Computed values

BaSrAlTaO6 [F-43m] by WC (remark: doubtful: it includes the strain energy of another functional's geometry) -> Sr2AlTaO6–Ba2AlTaO6 mixing energy (Fm-3m endmembers as reference) 6.955 meV per atom